- Ge4Si [C2/m], (100) facet, 11.5-Å-thick slab passivated with hydrogen: HSE06@PBE ionization energy 4.95 eV
- Mn3MgTe4 [P-4m2]: PBEsol lattice constant a 4.390 Å, lattice constant c 12.47 Å
- tetragonal γ-AlLiO2, (001) facet, 9.4-Å-thick slab: PBE ionization energy 6.30 eV
- AlInN2 [P3m1]: PET-OMAD-S (machine-learned potential) volume 12.9 Å³/atom
- nickeline (NiAs) [P63/mmc], (11-20) facet, 5.5-Å-thick slab: PBEsol density of states within about 0.4 eV of the Fermi level 0.657 states/eV per atom
- Li2ClF [P4/mmm], (110) surface, 7.1 Å film: PBEsol electron affinity 1.15 eV
- Na3Sb [Cmcm], ε_biaxial = -1.2%, strain plane (11-20): PBEsol lattice constant a 5.333 Å, lattice constant b 9.077 Å, lattice constant c 9.317 Å
- Al2Ga2InSb5 [R3m], (11-20) facet, 8.9-Å-thick slab: LDA ionization energy 4.85 eV
- Sn4CuAu3 [P-3m1]: PET-MAD-S 1.6 (machine-learned potential) shear modulus (Hill average) 21.98 GPa, Young's modulus (Hill average) 60.42 GPa, highest zone-centre vibration of the computed cell 206.1 cm⁻¹, Poisson's ratio (Hill average) 0.374, longitudinal speed of sound in a polycrystal 3.195 km/s, transverse speed of sound in a polycrystal 1.432 km/s
- MgGeAs2 [I-42d], (110) surface, 6.3 Å film: r2SCAN ionization energy 5.33 eV
- Ga4In3P5As2 [Cm], S_As (next to 3 Ga and 1 In), 1 of 4 replaced: r2SCAN (remark: doubtful) substitution energy 0.44 eV
- HfTiSi4 [Amm2]: PET-MAD-S 1.6 (machine-learned potential) (remark: without LO-TO splitting) highest zone-center phonon frequency 459 cm-1
- Ga4In2As5Sb [P3m1], v_As× (site 1 of 5), 36 atoms/cell: r2SCAN mean outward shift of the defect site's first shell of neighbours -0.235 Å, largest shift of a host atom 0.525 Å
- InMg5 [P-62m], v_Mg× (next to 2 In and 10 Mg), 36 atoms/cell: PBEsol density of states within about 0.4 eV of the Fermi level 0.358 states/eV per atom
- L10 CuAu, (110) facet, 8.0-Å-thick slab: PBEsol mean distance to the nearest neighbour 2.653 Å, distance between the film's outermost nuclei 6.064 Å, shortest distance between two atoms 2.634 Å
- BiSbSe3, Mg_Bi in a sheet, 1 of 4 replaced: PBEsol lattice constant a 3.992 Å, lattice constant b 6.987 Å, height between the outermost atoms 6.951 Å, mean distance from the doped site to its 6 nearest neighbours 2.778 Å, change in area per atom -1.891 %
- Bi2In2Ni3 [C2/m], (001) facet, 10.4-Å-thick slab: PBE mean distance to the nearest neighbour 2.605 Å, distance between the film's outermost nuclei 8.915 Å, shortest distance between two atoms 2.491 Å
- SnHfS4 [Imma], (110) facet, 7.7-Å-thick slab: HSE06@PBE computed smallest direct gap 1.816 eV
- CdZnTeSe [Pmm2]: Stillinger-Weber (force field) volume 28.0 Å³/atom
- Ta2TiSi6 [C222]: MACE-MPA-0 (machine-learned potential) shear modulus (Hill average) 149.0 GPa, Young's modulus (Hill average) 365.4 GPa
- SnAg3 [Pmmn], (100) facet, 7.1-Å-thick slab: PBE (remark: doubtful: it includes the strain energy of another functional's geometry) surface energy 0.44 J/m2
- CuPt-ordered Ga2AsSb, (11-20) facet, 4.2-Å-thick slab: PBE (remark: doubtful: it includes the strain energy of another functional's geometry) surface energy 0.38 J/m2
- Sn7Si [P-43m], Sn_Si×, 32-atom supercell, Sn-rich conditions: PBE formation energy 0.01 eV
- BAl2P2As [Imm2], (100) surface, 5.5 Å film: PBE0@PBE electron affinity 4.58 eV
- CoRu [P2/m], (001) facet, 12.7-Å-thick slab: PBE mean distance to the nearest neighbour 2.518 Å, distance between the film's outermost nuclei 10.58 Å, shortest distance between two atoms 2.475 Å
- HfZrO4 [Pc], (010) surface, 15.1 Å film: HSE06@PBE electron affinity 2.95 eV
- TaZrB4 [P6/mmm], Mo_Zr, 1 of 4 replaced: PBE density of states within about 0.4 eV of the Fermi level 0.280 states/eV per atom
- orthorhombic PtSi [Pnma], (010) facet, 7.3-Å-thick slab: PBE surface energy 1.41 J/m2
- WAsBr [P63mc]: r²SCAN+rVV10 hole mass (harmonic mean over directions) 1.846 m_e
- CoCuSi2, (010) film, about 12 Å thick (on the ordered crystal's own axes): r2SCAN density of states within about 0.2 eV of the Fermi level 0.467 states/eV per atom
- L12 SnMg3, Mg_Sn×, 32 atoms/cell: PBEsol (remark: doubtful) density of states within about 0.4 eV of the Fermi level 0.425 states/eV per atom
- Hf3Ge3N8 [Imm2]: RPBE (remark: doubtful: it includes the strain energy of another functional's geometry) formation energy -0.64 eV/atom